| crystal | case | functional | remark | result |
|---|---|---|---|---|
| O vacancy with added H near the Al$_{2}$O$_{3}$/As-terminated In$_{0.5}$Ga$_{0.5}$As(001) interface | in amorphous Al$_{2}$O$_{3}$, 5.2 Å from interface 1, where the upper (001) face of In$_{0.5}$Ga$_{0.5}$As, terminated by As, meets Al$_{2}$O$_{3}$ | r2SCAN meta-GGA | one site in one model; one charge is only metastable; the passivant doesn't stay bonded at the defect; includes a wider rearrangement of the stack; the same calculation in HSE06 missed its lab check | +3/+1 trap level above the In$_{0.5}$Ga$_{0.5}$As valence band edge -0.75 eV |
| β-Si$_{3}$N$_{4}$(0001) with 6.0 NH$_{2}$ and 6.0 NH per nm², after adsorbing 1.3 HF per nm² | removal of one surface atom as NH3(g), periodic surface cell, 1.50 nm² in area | rev-vdW-DF2//r2SCAN+rVV10 | not checked against measurements; an upper bound | removal energy of the most easily removed site found, with surface species providing any ligands 0.30 eV |
| elementary step SiH$_{3}$Cl* → SiH$_{2}$Cl* + H* on the Si termination of Mo$_{3}$Si(110) at 5.9 nm⁻² I precoverage | slab area 1.35 × 10⁻¹⁴ cm² per cell | rev-vdW-DF2 | the layer rearranges into a higher form than its reference, and a lower one may exist; getting through the layer probably has a higher barrier | length of the breaking Si-H bond in the transition state 2.21 angstrom; modulus of the imaginary harmonic frequency of the transition structure on a rigid slab 406 1/cm; net Bader charge on the adsorbate in the activated complex -0.50 e; zero-point energy contribution to the forward activation barrier -0.09 eV |
| Hf(NH2)Cp adsorbed on Hf/N-terminated HfN(100) | - | rev-vdW-DF2 | - | minimum bond length from adsorbed-species hafnium to surface nitrogen 2.11 angstrom; d$_{min}$(Hf_ads-Hf_surf) 3.14 angstrom; minimum bond length from adsorbed-species carbon to surface hafnium 2.79 angstrom; minimum bond length from adsorbed-species nitrogen to surface hafnium 2.29 angstrom; length of the longest Hf-C bond within the adsorbed species 2.55 angstrom; longest carbon-carbon bond length in the adsorbate 1.44 angstrom |
| Pca2₁ HfO$_{2}$ with 6.25% Sc on cation sites, compensated by vacancies on 1.56% of O sites | (001) film with ε$_{xx}$ = ε$_{yy}$ = -2% in the film plane, one Hf$_{30}$Sc$_{2}$O$_{63}$ SQS supercell, homogeneous reversal via space group Pbcm, O atoms traversing the cation planes | r2SCAN+rVV10 | - | mean displacement of the anion sublattice relative to the cation sublattice 0.690 angstrom; average dynamical charge per anion along the switching path -1.97 e |
| amorphous ternary oxide containing gallium and zinc in a mole ratio of 1 to 5 | O atom (bonded to 4 Zn at 1.95 to 1.99 Å), quenched structure 4, no defects | HSE06 on r2SCAN geometries | such values missed their lab check; a learned potential made the glass | ¹⁷O NMR quadrupolar coupling parameter C_Q 1.21 MHz |
| (2×1) Ge(100) with one hydrogen atom chemisorbed on each atom of the surface dimers | etch step F2(g) → F (on a further Ge) + F (on the site's own Ge), with none of the surface's bonds parted, though Ge-Ge is stretched to 3.0 Å (the first reaction of F2 near the Ge-Ge back bond of (*Ge)2(*GeH)GeH), simulation box with 1.28 nm² in-plane area | r2SCAN+rVV10 | this method missed its lab check on barriers; a spin crossing wasn't calculated; another bond may react more easily; no saddle was found | activation energy barrier with the start of the path taken as zero 0.00 eV |
| reaction AlH3(N(CH3)3)* → AlH2(N(CH3)3)* + H* on Al-terminated γ-TiAl(110) precovered with 17.5 Al per nm² | slab area 1.37 × 10⁻¹⁴ cm² per cell | optB88-vdW//rev-vdW-DF2 | the same calculation in rev-vdW-DF2 missed its lab check on clean surfaces' barriers | transition-state energy relative to the adsorbed reactant 0.39 eV; transition-state level on the energy profile, with the gas-phase reactant as zero -0.91 eV; difference in gas-referenced transition-state energy between the covered and clean surfaces (covered − clean) 0.64 eV |
| N added to a regular Si-Si bond near the interface of SiO$_{2}$ on Si-strained Si$_{0.75}$Ge$_{0.25}$(001) | d$_{int}$ = 1.6 Å (in Si$_{0.75}$Ge$_{0.25}$, from interface #1) | HISS | one site in one model; the defect moves or rebonds away from this site; not checked against measurements | passivation energy ΔE$_{pass}$ w.r.t. molecular N$_{2}$ at E$_{F}$ − E$_{VBM}$ = E$_{g}$/2 in Si$_{0.75}$Ge$_{0.25}$ (< 0 if exothermic) -1.82 eV; defect passivation reaction energy from NH$_{3}$ evolving 3/2 H$_{2}$, exothermic negative, E$_{F}$ at midgap of Si$_{0.75}$Ge$_{0.25}$ -0.59 eV |
| gaseous PHMe2 | name: dimethylphosphine | G0W0@ωB97X-D3(BJ)//ωB97X-D3(BJ) | - | binding energy of occupied level 1, counted from the highest, with levels of like energy grouped 9.2 eV; binding energy of occupied level 2, counted from the highest, with levels of like energy grouped 12.0 eV; binding energy of occupied level 3, counted from the highest, with levels of like energy grouped 12.3 eV; binding energy of occupied level 4, counted from the highest, with levels of like energy grouped 14.3 eV; binding energy of occupied level 5, counted from the highest, with levels of like energy grouped 15.1 eV; binding energy of occupied level 6, counted from the highest, with levels of like energy grouped 18.5 eV |
| ferroelectric o-phase (Pca21) ZrO$_{2}$ (111) layer between two grounded Ru (0001) contacts | 6 cation planes thick, hcp Ru strained to fit the film, abrupt single-domain model, polarization counted from cubic fluorite, with 1/2 O removed and 1/2 N added for each outermost cation at its top interface, polarized toward the top interface | LDA on r2SCAN+rVV10 geometries | not checked against measurements; includes any change in the interface's reconstruction | energy change from the stoichiometric interface (relative to O2 and N2 at 0 K, uncorrected) 1.77 eV per O replaced |
| baddeleyite (zirconia) | Ga–N complex (GaZr–NO), lowest formation energy configuration for each q | DD-r2SCAN | the supercell may bias an open shell's anisotropy; not checked against measurements | biaxial strain coefficient of the formation energy ((001) plane, tensile strain positive) in charge state +3, Fermi energy at the valence-band maximum -65 meV/%; linear coefficient of E$_{f}$(ε) for uniaxial stress in the [100] direction, ε > 0 in tension, charge state +3, ε$_{F}$ at the VBM 11 meV/% |